Computed values

We ran r2SCAN on LiMgNbO4 (#91) and found that its net magnetization is 0.00 Bohr magnetons per atom.
When YTi7O12 (#15) is calculated with r²SCAN+U, the K0 is 183 GPa.
When MgBe2S3 (#9) is calculated with r2SCAN, the volumetric mass density is 2.27 g cm⁻³, the energy relative to competing phases is 66 meV atom⁻¹ and the cohesive energy of the solid is 4.34 eV atom⁻¹.
We ran r²SCAN with spin-orbit coupling on SrSn2Sb2As4 (#156) and found that its r²SCAN bandgap Eg with SOC is 0.00 eV.
We ran PBEsol on the (11-1) surface of Ca6CoPd8Si3 (C2/m) (no spin) and found that its surface energy σ is 1.21 J/m2.
We ran r²SCAN+U on BaLaMnF7 (#2) and found that its E_form is -3.94 eV atom⁻¹.
When In2BiSb (P2/m) is calculated with r²SCAN+rVV10, the net magnetization is 0.00 Bohr magnetons per atom.
When Ag2NbO3 (#157) is calculated with r2SCAN, the volumetric mass density is 6.58 g cm⁻³, the energy relative to competing phases is 147 meV atom⁻¹, the cohesive energy of the solid is 5.05 eV atom⁻¹ and the DOS at the Fermi level is 0.16 per eV per atom.
When NaMn2P2 (I4/mmm) is calculated with r2SCAN, the net magnetization is 0.00 Bohr magnetons per atom.
When GeNb2O5 (P-1) is calculated with r2SCAN, the volumetric mass density is 4.80 g cm⁻³, the energy relative to competing phases is 55 meV atom⁻¹, the cohesive energy of the solid is 6.34 eV atom⁻¹ and the DOS at the Fermi level is 0.16 per eV per atom.
We ran r²SCAN+rVV10 on Zn10Be3Te13 (#146) and found that its E_form is -0.51 eV atom⁻¹.
We ran r²SCAN+U on LiFe2(PO4)3 (#148) and found that its largest atom-resolved magnetic moment is 3.96 μB, its volume magnetization μ0M is 0.00 T and its energy of the lowest non-ferromagnetic order relative to the ferromagnetic state is -2.2 meV per magnetic atom.
When Ca2AgAuAs2 (#59) is calculated with r2SCAN, the E_form is -0.92 eV atom⁻¹.
We ran r²SCAN+U on neltnerite (CaMn6SiO12) and found that its net moment per magnetic atom from an unconstrained noncollinear calculation is 4.00 μB.
When LaBiZnO4 (#19) is calculated with r²SCAN+rVV10, the net magnetization is 0.00 Bohr magnetons per atom.
We ran r2SCAN on Y2RuO6 (#15) and found that its E_form is -2.60 eV atom⁻¹.
When TlGaSe2 (#140) is calculated with r²SCAN+rVV10, the volumetric mass density is 6.94 g cm⁻³, the energy relative to competing phases is -81 meV atom⁻¹ and the cohesive energy of the solid is 3.37 eV atom⁻¹. As measured, TlGaSe2 (I4/mcm) has a density of 6.72 g/cm³ (TlSe type, high-pressure form II, directly measured density).
When the (100) surface of SrLaYHfO6 (#4) is calculated with r2SCAN, the surface energy σ is 1.24 J/m2.
When GeV2Se5 (#6) is calculated with r²SCAN+rVV10 (remark: the magnetic order is undecided), the net magnetization is 0.28 Bohr magnetons per atom.
We ran r²SCAN+rVV10 on PtSiSb2 (#144) and found that its E_form is -0.33 eV atom⁻¹.
We ran PBEsol on NaMgTiTaO6 (#4) and found that its net magnetization is 0.00 Bohr magnetons per atom.
We ran r2SCAN on La2Re2O7 (#227) and found that its K0 is 194 GPa.
We ran r²SCAN+rVV10 on Zn2ZrTiTe6 (#12) and found that its E_form is -0.66 eV atom⁻¹.
We ran the RPA on a reaction (on r²SCAN's orbitals) on Mg3Rh2H12 (#146) (reaction: emptying_H2) and found that its average H2 desorption energy for complete release (RPA) is 0.37 eV per molecule.